Task: estimate the LDA result for the (10-10) facet of gold monosulfide (AuS) (P6<sub>3</sub>mc) (6.6 Å film).
Answer: E<sub>vac</sub> − E<sub>F</sub> 6.0 eV

Q: What does revPBE give for TiSiGe (001) (P2/c) (8.4 Å film)?
A: The density of states within about 0.2 eV of the Fermi energy is 0.558 states/eV per atom.

Task: estimate the PBEsol result for a (0001)-oriented film of copper (Cu) (about 10 Å thick, with Co for the outermost Cu).
Answer: density of states within about 0.2 eV of the Fermi energy 0.916 states/eV per atom, spin polarization near the Fermi level -62.21 % and highest spin magnetic moment among all atomic sites 1.747 Bohr magnetons

Task: estimate the r²SCAN result for the (010) facet of dilithium cuprate (Li<sub>2</sub>CuO<sub>2</sub>) (Immm) (3.7 Å film) (remark: doubtful: it includes the strain energy of another functional's geometry).
Answer: surface energy 0.7 J/m^2

Experiment gives the (110) surface of AlSb (F-43m) an ionisation energy of 5.15 eV (single crystal, (110) face, photoelectric threshold).
Task: estimate the LDA result for zinc-blende aluminium antimonide (110) (11.0 Å film).
Answer: ionization potential (IP) 5.0 eV

Task: estimate the r²SCAN result for GaAlAs<sub>2</sub> (Cm).
Answer: average distance d<sub>avg</sub> from As to the 4 nearest atoms 2.456 Å

Q: What does HSE06@PBE give for a free-standing 2D crystal of palladium thiophosphate (Pd<sub>3</sub>P<sub>2</sub>S<sub>8</sub>) (P-3m1) (3 layers)?
A: The computed E<sub>g</sub>^dir is 2.806 eV.

Q: What does WC give for the point defect Pt<sub>Cu</sub> (8-fold site) in CoCu<sub>3</sub>Al<sub>2</sub> (R-3m) (16.7% Pt)?
A: The density of states within about 0.4 eV of the Fermi energy is 0.732 states/eV per atom, the spin polarization near the Fermi level is -23.87 %, the total magnetization of the cell is 1.245 Bohr magnetons and the highest spin magnetic moment among all atomic sites is 0.593 Bohr magnetons.

Q: What does LDA give for AuCu3-type YIn<sub>3</sub> (111) (Pm-3m) (10.5 Å film) (remark: doubtful: it includes the strain energy of another functional's geometry)?
A: The surface energy is 0.9 J/m^2.

Q: What does PBEsol give for In3GaTe2Se2 (C2)?
A: The volume per atom is 28 Å³ per atom.

Q: What does PBE give for a free-standing 2D crystal of indium(II) selenide (InSe)?
A: The electron affinity χ is 4.2 eV.

Task: estimate the HSE03 result for the point defect Mn<sub>Cu</sub> in LaYAuCuO<sub>4</sub> (P-6m2) (1 in 6).
Answer: computed largest eigenvalue gap in the neighborhood of the Fermi level 0.863 eV, computed highest occupied to lowest unoccupied eigenvalue gap 0.831 eV, total magnetization of the cell 4 Bohr magnetons and highest spin magnetic moment among all atomic sites 3.335 Bohr magnetons

Task: estimate the HSE06 result for the (100) facet of potassium tetrafluorogallate (KGaF<sub>4</sub>) (I-4m2) (11.2 Å film).
Answer: ionization potential (IP) 10.2 eV

Task: estimate the PBEsol result for ordered In0.25Ga0.25Al0.5N (0 1 0) (Cm) (thickness t = 4.8 Å).
Answer: electron affinity χ 4.3 eV

Q: What does LDA give for Al substituting for Ge in SnGeO4 (Cmmm) (1 in 4) (remark: doubtful)?
A: The total magnetization of the cell is 0.073 Bohr magnetons and the highest spin magnetic moment among all atomic sites is 0.010 Bohr magnetons.

Task: estimate the PBEsol result for F substituting for O (site 2 of 2) in GaAlO3 (R32) (16.7% F) (remark: doubtful).
Answer: total magnetization of the cell 0.292 Bohr magnetons and highest spin magnetic moment among all atomic sites 0.128 Bohr magnetons

Q: What does revPBE+D3(BJ) give for PbSn<sub>3</sub>O<sub>8</sub> (010) (Cmmm) (3.5 Å film)?
A: The E<sub>vac</sub> − E<sub>F</sub> is 6.4 eV.

Task: estimate the LDA+SOC result for the neutral point defect Th<sub>Rh</sub> in L12 ThRh<sub>3</sub> (32-atom cell).
Answer: density of states within about 0.4 eV of the Fermi energy 0.847 states/eV per atom

Task: estimate the PBE+D3(BJ) result for the point defect H<sub>F</sub> in rutile magnesium difluoride (P4<sub>2</sub>/mnm) (1 in 16) (remark: doubtful: it includes the strain energy of another functional's geometry).
Answer: substitution energy E<sub>sub</sub> 5.0 eV

In experiments on Zr (hcp, P63/mmc), the work function is 4.1 eV (298.15 K).
Task: estimate the PBE result for α-zirconium (10-11) (P6<sub>3</sub>/mmc) (9.9 Å film).
Answer: E<sub>vac</sub> − E<sub>F</sub> 3.8 eV

Task: estimate the PBE result for the neutral point defect Au<sub>i</sub> in face-centered cubic gold (27-atom cell, from the pure elements) (remark: doubtful: the cell, or its vacuum, may be too small for this result).
Answer: defect formation energy 4.9 eV

Task: estimate the revTPSS result for In<sub>3</sub>PSb<sub>2</sub> (010) (Imm2) (20.1 Å film).
Answer: computed E<sub>g</sub>^dir 0.322 eV

Task: estimate the LDA result for the point defect Mn<sub>Zn</sub> in Cd<sub>2</sub>ZnS<sub>3</sub> (P3m1) (1 in 4).
Answer: substitution energy E<sub>sub</sub> 0.6 eV

Task: estimate the PET-MAD-S 1.6 (machine-learned potential) result for the (100) surface of SrCdSbF (P4/nmm) (6.6 Å film).
Answer: surface energy 0.6 J/m^2

Task: estimate the LAK result for the neutral point defect Ta<sub>Ge</sub> in LiGeTaO<sub>5</sub> (C2/c) (32-atom cell).
Answer: computed largest eigenvalue gap in the neighborhood of the Fermi level 4.239 eV and computed highest occupied to lowest unoccupied eigenvalue gap 0.173 eV

Q: What does PBEsol give for CaCoNiAs<sub>2</sub> (100) (I-4m2) (4.0 Å film)?
A: The surface energy is 1.0 J/m^2.

Task: estimate the PBEsol result for Ta<sub>2</sub>NbC<sub>3</sub> (10-11) (P-62m) (10.0 Å film).
Answer: mean nearest-neighbour (NN) spacing 2.077 Å, height difference between the highest and lowest nuclei in the film 9.243 Å and minimum interatomic distance 1.984 Å

Q: What does LDA give for the point defect Hf<sub>Ta</sub> in TaMo<sub>4</sub> (I4/m) (1 in 5)?
A: The unit cell dimension a is 7.036 Å, the c is 3.146 Å, the average nearest-neighbor distance at the 8-coordinate dopant site is 2.763 Å and the relative change in volume per atom is 0.468 %.

Q: What does PBE+D3(BJ) give for Hf<sub>2</sub>ZrS<sub>5</sub>Te (Cm)?
A: The unit cell dimension a is 13.61 Å, the cell length b is 3.655 Å, the c is 8.727 Å, the mass density is 5.852 g cm⁻³, the mean nearest-neighbour (NN) spacing is 2.563 Å and the interaxial angle β in the conventional cell is 105.8 deg.

Q: What does HSE06 give for a free-standing 2D crystal of Ti<sub>2</sub>Se<sub>3</sub>S?
A: The computed energy gap is 1.3 eV.

Task: estimate the r²SCAN result for the (111) facet of vacancy-ordered double perovskite rubidium hexachlorostannate(IV) (5.8 Å film).
Answer: ionization potential (IP) 7.2 eV

Q: What does LDA give for HfZr<sub>2</sub>N<sub>3</sub> (Immm)?
A: The density of states within about 0.4 eV of the Fermi energy is 0.323 states/eV per atom.